We ran r²SCAN+rVV10 with HSE06 band edges on tantalum pentoxide (111) with an iridium(111) overlayer and found that its φ_Bn is 1.55 eV.
We ran r²SCAN with hybrid band edges on a-P0.7Mg0.3O2.05 in contact with gallium nitride (remark: a learned potential made the glass; this method failed a lab check: barrier for electrons) and found that its conduction-edge offset (P0.7Mg0.3O2.05 relative to GaN) is 4.06 eV.
We ran r²SCAN+rVV10 with HSE06 band edges on Fm-3m Al(110) on Pnma BaCu2Se2(100), fit 2 (remark: this method failed a lab check: a barrier's change between two metals on one substrate) and found that its φ_Bn is 0.734 eV and its φ_Bp is 0.955 eV.
We ran r²SCAN+rVV10 with HSE06 band edges on I4/mmm Y2BiO2(001) on P63mc MgTe(11-20), fit 3 (remark: this method failed a lab check: a barrier's change between two metals on one substrate) and found that its φ_Bn is 1.36 eV and its φ_Bp is 1.76 eV.
When the face-centered cubic rhodium(100)/monoclinic hafnium oxide (10-1) contact is calculated with r²SCAN+rVV10 with HSE06 band edges (remark: this method failed a lab check: a barrier's change between two metals on one substrate), the φ_Bn is 2.56 eV and the φ_Bp is 3.10 eV.
We ran r²SCAN+rVV10 with HSE06 band edges on the face-centered cubic gold(111)/orthorhombic silver thiophosphate (010) contact (remark: this method failed a lab check: a barrier's change between two metals on one substrate) and found that its φ_Bn is 1.41 eV and its φ_Bp is 0.889 eV.
We ran r²SCAN+rVV10 with HSE06 band edges on monolayer MoTe2 on Ru(10-11) (remark: this method failed a lab check: a barrier's change between two contacts, against spectra) and found that its φ_Bn is 0.821 eV and its φ_Bp is 0.555 eV.
We ran r²SCAN+rVV10 with HSE06 band edges on P4/mmm FeNi(001) on I4/mmm Ba2HfS4(001) (remark: this method failed a lab check: a barrier's change between two metals on one substrate) and found that its φ_Bn is -0.854 eV and its φ_Bp is 2.48 eV.
When the cubic ZrRu(100)/orthorhombic Bi2TeO6(010) contact is calculated with r²SCAN+rVV10 with HSE06 band edges (remark: this method failed a lab check: a barrier's change between two metals on one substrate), the φ_Bn is 0.625 eV and the φ_Bp is 2.34 eV.
When amorphous P0.7In0.3O2.2 on GaN is calculated with r²SCAN with hybrid band edges (remark: a learned potential made the glass; this method failed a lab check: barrier for electrons), the conduction-edge offset (P0.7In0.3O2.2 relative to GaN) is 2.30 eV.
We ran r²SCAN with HSE06 band edges on a film of rhenium on InGaAs2(001) (remark: this method failed a lab check: a barrier's change between two contacts on one III–V crystal; this method failed a lab check: a barrier's change between two nitrides or other such compounds on Si or Ge) and found that its φ_Bn is 0.128 eV and its φ_Bp is 0.391 eV.
We ran r²SCAN+rVV10 with HSE06 band edges on strontium hafnate (001) with a ruthenium(0001) overlayer and found that its φ_Bn is 2.12 eV.
We ran r²SCAN+rVV10 with HSE06 band edges on Im-3m Na(110) on Fm-3m Li2O(111) (remark: this method failed a lab check: a barrier's change between two metals on one substrate) and found that its φ_Bn is 3.71 eV and its φ_Bp is 2.96 eV.
We ran r²SCAN+rVV10 with HSE06 band edges on Fm-3m Cu(100) on P4/nmm BaHfN2(001), fit 2 (remark: this method failed a lab check: a barrier's change between two metals on one substrate) and found that its φ_Bn is 1.78 eV and its φ_Bp is 0.357 eV.
When the face-centered cubic lead(110)/rhombohedral germanium telluride (11-20) contact is calculated with r²SCAN+rVV10 with HSE06 band edges (remark: this method failed a lab check: a barrier's change between two metals on one substrate), the φ_Bn is 0.471 eV.
We ran r²SCAN+rVV10 with HSE06 band edges on the face-centered cubic aluminum(110)/cubic potassium hexafluorosilicate (110) contact, coincidence cell 2 (remark: this method failed a lab check: a barrier's change between two metals on one substrate) and found that its φ_Bn is 2.66 eV and its φ_Bp is 7.55 eV.
When the titanium diselenide/single-layer tin disulfide contact is calculated with r²SCAN+rVV10 with HSE06 band edges (remark: this method failed a lab check: a barrier's change between two contacts, against spectra), the φ_Bn is 0.519 eV and the φ_Bp is 1.94 eV.
We ran r²SCAN+rVV10 with HSE06 band edges on P63/mmc Ta2GaC(0001) on Pnma CaTiO3(100) (remark: this method failed a lab check: a barrier's change between two metals on one substrate) and found that its φ_Bn is 0.114 eV and its φ_Bp is 3.81 eV.
We ran r²SCAN with HSE06 band edges on a film of platinum silicide on gallium antimonide (100) (remark: this method failed a lab check: a barrier's change between two contacts on one III–V crystal; this method failed a lab check: a barrier's change between two nitrides or other such compounds on Si or Ge) and found that its φ_Bn is 0.350 eV and its φ_Bp is 0.188 eV.
When the rhombohedral bismuth(01-12)/NaCl-type sodium iodide (110) contact is calculated with r²SCAN+rVV10 with HSE06 band edges (remark: this method failed a lab check: a barrier's change between two metals on one substrate), the φ_Bn is 2.21 eV and the φ_Bp is 2.25 eV.
We ran r²SCAN+rVV10 with HSE06 band edges on Cmcm ScGe(010) on Imma Zn2SnO4(001) [spinel (100)] (remark: this method failed a lab check: a barrier's change between two metals on one substrate) and found that its φ_Bn is -0.309 eV and its φ_Bp is 3.12 eV.
We ran r²SCAN+rVV10 with HSE06 band edges on monolayer α-In2Se3 (tetrahedral In down) on CoSi2(111) (remark: this method failed a lab check: a barrier's change between two contacts, against spectra) and found that its φ_Bn is 0.661 eV and its φ_Bp is 0.877 eV.
When Pm-3m HfIr3(110) on Pmc21 ScAlN2(110) [wurtzite (10-10)] is calculated with r²SCAN+rVV10 with HSE06 band edges (remark: this method failed a lab check: a barrier's change between two metals on one substrate), the φ_Bn is 2.14 eV and the φ_Bp is 2.07 eV.
We ran r²SCAN+rVV10 with HSE06 band edges on P63/mmc Ti(10-10) on F-43m AlP(110), fit 3 (remark: this method failed a lab check: a barrier's change between two metals on one substrate) and found that its φ_Bn is 0.505 eV and its φ_Bp is 1.76 eV.
We ran r²SCAN+rVV10 with HSE06 band edges on the hexagonal manganese antimonide (10-10)/orthorhombic ZrGeTe4(010) contact (remark: this method failed a lab check: a barrier's change between two metals on one substrate) and found that its φ_Bn is 0.556 eV and its φ_Bp is 0.0823 eV.
When a film of palladium silicide on aluminum phosphide (001) is calculated with r²SCAN with HSE06 band edges (remark: this method failed a lab check: a barrier's change between two contacts on one III–V crystal; this method failed a lab check: a barrier's change between two nitrides or other such compounds on Si or Ge), the φ_Bn is 0.821 eV and the φ_Bp is 1.44 eV.
When the tantalum carbide (100)/single-layer germanium selenide contact is calculated with r²SCAN+rVV10 with HSE06 band edges (remark: this method failed a lab check: a barrier's change between two contacts, against spectra), the φ_Bn is 0.450 eV and the φ_Bp is 1.42 eV.
When Cmcm SrSn(010) on C2/c SrGeO3(11-1) is calculated with r²SCAN+rVV10 with HSE06 band edges (remark: this method failed a lab check: a barrier's change between two metals on one substrate), the φ_Bn is 0.268 eV and the φ_Bp is 5.00 eV.
When a film of cadmium on boron arsenide (001) is calculated with r²SCAN with HSE06 band edges (remark: this method failed a lab check: a barrier's change between two contacts on one III–V crystal; this method failed a lab check: a barrier's change between two nitrides or other such compounds on Si or Ge), the φ_Bn is 1.62 eV and the φ_Bp is 0.145 eV.
We ran r²SCAN+rVV10 with HSE06 band edges on P63/mmc Nb2GaC(0001) on Fm-3m SrCl2(111) (remark: this method failed a lab check: a barrier's change between two metals on one substrate) and found that its φ_Bn is 2.01 eV and its φ_Bp is 4.64 eV.
We ran r²SCAN+rVV10 with HSE06 band edges on the cubic Laves phase MgCu2(111)/tetragonal barium triselenide (100) contact (remark: this method failed a lab check: a barrier's change between two metals on one substrate) and found that its φ_Bn is 1.01 eV and its φ_Bp is 0.848 eV.
When Im-3m W(110) on Imm2 SrSi6N8(100) is calculated with r²SCAN+rVV10 with HSE06 band edges (remark: this method failed a lab check: a barrier's change between two metals on one substrate), the φ_Bn is 1.63 eV and the φ_Bp is 2.81 eV.